1. CsNaLiLaI6 (R3): HSE06 (remark: doubtful: it includes the strain energy of another functional's geometry) excess enthalpy over a mechanical mixture of R3 CsNa₂LaI₆ and R3 CsLi₂LaI₆ -2.115 meV/atom